the gas-phase dissociative electron attachment e⁻ + S2F2 → SSF + F⁻, parent molecule: disulfur difluoride; CCSD(T)//ωB97X-D3(BJ) (remark: not checked against measurements); reaction threshold energy from thermochemistry at 0 K -0.24 eV
gaseous GeH2Me2⁺, doublet, cation of: dimethylgermane; ωB97X-D3(BJ); center-to-ligand Ge-H separation 1.523 Å; min. Ge-C distance (centre to ligand) 1.915 Å; longest Ge(center)–C(ligand) distance 2.349 Å; θ_C-Ge-C 100 deg; smallest C–Ge–H bond angle 95 deg; widest C–Ge–H angle 120 deg
gaseous Te(CF3)Cl, name: chloro(trifluoromethyl)tellurium; ωB97M-V without VV10//ωB97X-D3(BJ); dipole moment 1.90 D
copper in Fm-3m, #225, vacancy-mediated Ti diffusion on the Cu sublattice, path: the lowest for long-range travel; RPBE (remark: a rival form or path lies close; the same calculation in PBEsol missed its lab check); volume of migration, defined as +∂Em/∂p 2.2 Å³; strain derivative of the migration barrier for biaxial strain in the (111) plane (tensile positive), minimum over orientations -28 meV/%; strain derivative of the migration barrier for biaxial strain in the (111) plane (tensile positive), maximum over orientations -16 meV/%; min. dE_m/dε over orientations (uniaxial stress ∥ [100], tensile ε > 0) -58 meV/%; upper limit over orientations of the slope of hopping barrier versus tensile strain, uniaxial loading along [100] 34 meV/%